Within transition-state theory on CCSD(T)//ωB97M-V, the gas-phase reaction PH2Br → PH + HBr (remark: not checked against measurements; the products need a change of spin) is found to have a decadic logarithm of k∞ in s⁻¹ at a temperature of 200 °C of -18.0, a decadic logarithm of k∞ in s⁻¹ at a temperature of 300 °C of -12.3 and a decadic logarithm of k∞ in s⁻¹ at a temperature of 400 °C of -8.3.
the gas-phase reaction TeH(tBu) → TeH2 + Me2C=CH2 was studied in transition-state theory on ωB97M(2)//PBE0-D3(BJ) (remark: not checked against measurements), where its decadic logarithm of k∞ in s⁻¹ at a temperature of 200 °C equals -9.7, its decadic logarithm of k∞ in s⁻¹ at a temperature of 300 °C equals -5.5 and its decadic logarithm of k∞ in s⁻¹ at a temperature of 400 °C equals -2.6.
the gas-phase reaction PH2(OiPr) → PH + iPrOH was studied in transition-state theory on ωB97M(2)//PBE0-D3(BJ) (remark: not checked against measurements; the products need a change of spin), where its decadic logarithm of k∞ in s⁻¹ at a temperature of 200 °C equals -15.9, its decadic logarithm of k∞ in s⁻¹ at a temperature of 300 °C equals -10.7 and its decadic logarithm of k∞ in s⁻¹ at a temperature of 400 °C equals -7.1.
the gas-phase reaction SbH2(NHtBu) → SbH2(NH2) + Me2C=CH2 was studied in transition-state theory on PBE0-D3(BJ) (remark: not checked against measurements), where its decadic logarithm of k∞ in s⁻¹ at a temperature of 200 °C equals -15.3, its decadic logarithm of k∞ in s⁻¹ at a temperature of 300 °C equals -10.3 and its decadic logarithm of k∞ in s⁻¹ at a temperature of 400 °C equals -6.7.
Within transition-state theory on r2SCAN-D4//PBE0-D3(BJ), the gas-phase reaction Ti(vinyl)(OMe)3 → TiH(OMe)3 + C2H2 (remark: not checked against measurements) is found to have a decadic logarithm of k∞ in s⁻¹ at a temperature of 200 °C of -9.8, a decadic logarithm of k∞ in s⁻¹ at a temperature of 300 °C of -5.7 and a decadic logarithm of k∞ in s⁻¹ at a temperature of 400 °C of -2.7.
Within transition-state theory on ωB97M-V//PBE0-D3(BJ), the gas-phase reaction Zn(OiPr)2 → ZnH(OiPr) + Me2CO (remark: not checked against measurements) is found to have a decadic logarithm of k∞ in s⁻¹ at a temperature of 200 °C of -2.2, a decadic logarithm of k∞ in s⁻¹ at a temperature of 300 °C of 0.4 and a decadic logarithm of k∞ in s⁻¹ at a temperature of 400 °C of 2.3.
the gas-phase reaction GeMe3(OiPr) → GeHMe3 + Me2CO was studied in transition-state theory on PBE0-D3(BJ) (remark: not checked against measurements), where its decadic logarithm of k∞ in s⁻¹ at a temperature of 200 °C equals -13.9, its decadic logarithm of k∞ in s⁻¹ at a temperature of 300 °C equals -9.2 and its decadic logarithm of k∞ in s⁻¹ at a temperature of 400 °C equals -5.9.
Within transition-state theory on ωB97M(2)//PBE0-D3(BJ), the gas-phase reaction RhHF2 → RhF + HF (remark: not checked against measurements) is found to have a decadic logarithm of k∞ in s⁻¹ at a temperature of 200 °C of 4.2, a decadic logarithm of k∞ in s⁻¹ at a temperature of 300 °C of 5.9 and a decadic logarithm of k∞ in s⁻¹ at a temperature of 400 °C of 7.0.
Within transition-state theory on PBE0-D3(BJ), the gas-phase reaction BiH2(NEt2) → BiH2(NHEt) + C2H4 (remark: not checked against measurements) is found to have a decadic logarithm of k∞ in s⁻¹ at a temperature of 200 °C of -12.3, a decadic logarithm of k∞ in s⁻¹ at a temperature of 300 °C of -7.8 and a decadic logarithm of k∞ in s⁻¹ at a temperature of 400 °C of -4.6.
Within transition-state theory on r2SCAN-D4//PBE0-D3(BJ), the gas-phase reaction Sn(NEt2)2 → Sn(NHEt)(NEt2) + C2H4 (remark: not checked against measurements) is found to have a decadic logarithm of k∞ in s⁻¹ at a temperature of 200 °C of -13.5, a decadic logarithm of k∞ in s⁻¹ at a temperature of 300 °C of -8.8 and a decadic logarithm of k∞ in s⁻¹ at a temperature of 400 °C of -5.5.
Within transition-state theory on r2SCAN-D4//PBE0-D3(BJ), the gas-phase reaction AsH2(NHtBu) → AsH + tBuNH2 (remark: not checked against measurements; the products need a change of spin) is found to have a decadic logarithm of k∞ in s⁻¹ at a temperature of 200 °C of -5.7, a decadic logarithm of k∞ in s⁻¹ at a temperature of 300 °C of -2.4 and a decadic logarithm of k∞ in s⁻¹ at a temperature of 400 °C of 0.0.
the gas-phase reaction TaCl4(NHEt) → TaCl4(NH2) + C2H4 was studied in transition-state theory on ωB97M-V//PBE0-D3(BJ) (remark: not checked against measurements), where its decadic logarithm of k∞ in s⁻¹ at a temperature of 200 °C equals -16.7, its decadic logarithm of k∞ in s⁻¹ at a temperature of 300 °C equals -11.3 and its decadic logarithm of k∞ in s⁻¹ at a temperature of 400 °C equals -7.5.
Within transition-state theory on ωB97M(2)//PBE0-D3(BJ), the gas-phase reaction InMe2(tBu) → InHMe2 + Me2C=CH2 (remark: not checked against measurements) is found to have a decadic logarithm of k∞ in s⁻¹ at a temperature of 200 °C of -5.7, a decadic logarithm of k∞ in s⁻¹ at a temperature of 300 °C of -2.6 and a decadic logarithm of k∞ in s⁻¹ at a temperature of 400 °C of -0.3.
Within transition-state theory on CCSD(T)//PBE0-D3(BJ), the gas-phase reaction Hf(NMe2)3(NEtMe) → Hf(NHMe)(NMe2)3 + C2H4 (remark: not checked against measurements) is found to have a decadic logarithm of k∞ in s⁻¹ at a temperature of 200 °C of -17.5, a decadic logarithm of k∞ in s⁻¹ at a temperature of 300 °C of -12.2 and a decadic logarithm of k∞ in s⁻¹ at a temperature of 400 °C of -8.4.
the gas-phase reaction S(NEtMe)2 → S(NHMe)(NEtMe) + C2H4 was studied in transition-state theory on ωB97M-V//PBE0-D3(BJ) (remark: not checked against measurements), where its decadic logarithm of k∞ in s⁻¹ at a temperature of 200 °C equals -18.7, its decadic logarithm of k∞ in s⁻¹ at a temperature of 300 °C equals -13.1 and its decadic logarithm of k∞ in s⁻¹ at a temperature of 400 °C equals -9.1.
Within transition-state theory on PBE0-D3(BJ), the gas-phase reaction AlMe2(NiPr2) → AlHMe2 + iPrN=CMe2 (remark: not checked against measurements; the saddle lies below the separated products) is found to have a decadic logarithm of k∞ in s⁻¹ at a temperature of 200 °C of -0.8, a decadic logarithm of k∞ in s⁻¹ at a temperature of 300 °C of 1.6 and a decadic logarithm of k∞ in s⁻¹ at a temperature of 400 °C of 3.4.
the gas-phase reaction GaH2(OtBu) → GaH + tBuOH was studied in transition-state theory on PBE0-D3(BJ) (remark: not checked against measurements), where its decadic logarithm of k∞ in s⁻¹ at a temperature of 200 °C equals -10.8, its decadic logarithm of k∞ in s⁻¹ at a temperature of 300 °C equals -6.5 and its decadic logarithm of k∞ in s⁻¹ at a temperature of 400 °C equals -3.5.
the gas-phase reaction Si(tBu)4 → SiH(tBu)3 + Me2C=CH2 was studied in transition-state theory on PBE0-D3(BJ) (remark: not checked against measurements), where its decadic logarithm of k∞ in s⁻¹ at a temperature of 200 °C equals -25.8, its decadic logarithm of k∞ in s⁻¹ at a temperature of 300 °C equals -18.7 and its decadic logarithm of k∞ in s⁻¹ at a temperature of 400 °C equals -13.7.
the gas-phase reaction Ti(NHtBu)4 → Ti(NH2)(NHtBu)3 + Me2C=CH2 was studied in transition-state theory on ωB97M(2)//PBE0-D3(BJ) (remark: not checked against measurements), where its decadic logarithm of k∞ in s⁻¹ at a temperature of 200 °C equals -16.8, its decadic logarithm of k∞ in s⁻¹ at a temperature of 300 °C equals -11.6 and its decadic logarithm of k∞ in s⁻¹ at a temperature of 400 °C equals -7.9.
Within transition-state theory on CCSD(T)//PBE0-D3(BJ), the gas-phase reaction SnMe3(iPr) → SnHMe3 + propene (remark: not checked against measurements) is found to have a decadic logarithm of k∞ in s⁻¹ at a temperature of 200 °C of -23.6, a decadic logarithm of k∞ in s⁻¹ at a temperature of 300 °C of -17.1 and a decadic logarithm of k∞ in s⁻¹ at a temperature of 400 °C of -12.5.
Within transition-state theory on CCSD(T)//PBE0-D3(BJ), the gas-phase reaction Sn(iPr)Cl3 → SnHCl3 + propene (remark: not checked against measurements) is found to have a decadic logarithm of k∞ in s⁻¹ at a temperature of 200 °C of -22.5, a decadic logarithm of k∞ in s⁻¹ at a temperature of 300 °C of -16.2 and a decadic logarithm of k∞ in s⁻¹ at a temperature of 400 °C of -11.8.
the gas-phase reaction Pb(OiPr)2 → Pb(OH)(OiPr) + propene was studied in transition-state theory on r2SCAN-D4//PBE0-D3(BJ) (remark: not checked against measurements), where its decadic logarithm of k∞ in s⁻¹ at a temperature of 200 °C equals -12.9, its decadic logarithm of k∞ in s⁻¹ at a temperature of 300 °C equals -8.3 and its decadic logarithm of k∞ in s⁻¹ at a temperature of 400 °C equals -5.0.
Within transition-state theory on PBE0-D3(BJ), the gas-phase reaction BMe2(OtBu) → BMe2(OH) + Me2C=CH2 (remark: not checked against measurements) is found to have a decadic logarithm of k∞ in s⁻¹ at a temperature of 200 °C of -10.2, a decadic logarithm of k∞ in s⁻¹ at a temperature of 300 °C of -5.9 and a decadic logarithm of k∞ in s⁻¹ at a temperature of 400 °C of -2.9.
Within transition-state theory on ωB97M-V//PBE0-D3(BJ), the gas-phase reaction TiCp(NMe2)3 → TiCpH(NMe2)2 + MeN=CH2 (remark: not checked against measurements) is found to have a decadic logarithm of k∞ in s⁻¹ at a temperature of 200 °C of -11.1, a decadic logarithm of k∞ in s⁻¹ at a temperature of 300 °C of -7.0 and a decadic logarithm of k∞ in s⁻¹ at a temperature of 400 °C of -4.1.